When Fe4LiNaO6 (P-3m1, No. 164) is calculated with MACE-MPA-0 (machine-learned potential), the volume per atom is 10.7 Å3/atom.
When Nb2Pb3O8 (C2, No. 5) is calculated with r2SCAN meta-GGA, the calculated band gap E_g is 3.47 eV. Experimentally, Nb2Pb3O8 (phase not stated) has a band gap of 2.72 eV.
When Y2LuO4Cl (P4/mmm, No. 123) (under 6 GPa pressure) is calculated with DFT (PBE), the relative change in volume ΔV/V_0 is -8.337 %.
We ran DFT (PBE) on InNi6As (P4/mmm, No. 123) (biaxially strained by +1.2% in the (100) plane) and found that its energy relative to the unstrained structure is 1.837 meV/atom and its ⟨σ_∥⟩ (tension positive) is 2.056 GPa.
We ran DFT (PBE) on Ba2ZrHfO6 (P4/mmm) and found that its volume per atom is 15.0 Å3/atom.
We ran AM05 on ScLaSi2O7 (C2, No. 5) (remark: doubtful: it includes the strain energy of another functional's geometry) and found that its E_f is -3.15 eV per atom.
When BiI (P63/mmc) is calculated with r2SCAN+D3(BJ), the density is 6.016 g/cm³, the average nearest-neighbor distance is 3.170 angstrom, the cell length a is 5.811 angstrom, the length of lattice vector c is 6.341 angstrom and the shortest interatomic distance involving Bi is 3.170 angstrom.
We ran WC on a sheet of CaH4ZnO4 (+1% biaxial strain in its plane) and found that its E_vac − E_CBM is 1.46 eV.